Within r2SCAN on HSE06 geometries, Pd incorporated on the Ti sublattice in tetragonal SrTiO3 (space group I4/mcm) (charge -2, spin 1, about Ci symmetry, nucleus: Ti with 6 O at 1.80 to 2.02 Å, 3.9 Å from the atom with the most spin, mean of 4 alike) (remark: hardly checked against measurements for such a metal; some of the distortion may be the host's own; the orbital term is left out, and may be large; in a test radical the isotropic part was over 25% off the all-electron value) is found to have a dipolar hyperfine constant T for ⁴⁷Ti (A∥ = a_iso + 2T) of -0.70 MHz. Ga on Ti's site next to interstitial H in rutile TiO2 (space group P42/mnm) (charge -1, spin 1/2, about C1 symmetry, nucleus: Ti with 6 O at 1.86 to 2.05 Å, 2.88 Å from the atom with the most spin) was studied in hybrid DFT (HSE06) (remark: hardly checked against measurements for such a metal; the orbital term is left out, and may be large), where its dipolar hyperfine constant T for ⁴⁷Ti (A∥ = a_iso + 2T) equals -0.97 MHz.